DFT results

| Compound | System | Method | Remark | Result |
|---|---|---|---|---|
| ClF3 on TiN(111) with the next N layer replaced by a full layer of O | coverage 1.08 per nm², intact | r2SCAN+rVV10 | an idealized termination; at best metastable, as a reacted form is lower in r2SCAN+rVV10 | minimum nonbonded Cl(ads)···O(surf) distance 2.53 angstrom; largest change in Cl–F bond distance upon adsorption 0.023 angstrom |
| atomic Cl adsorbed on amorphous SiO2 with 4.1 Si-CH3 per nm² | coverage 0.69 per nm² | r2SCAN+rVV10 | one small patch, and a learned potential made the glass; at best metastable, as a reacted form is lower in r2SCAN+rVV10 | minimum nonbonded Cl(ads)···O(surf) distance 2.62 angstrom |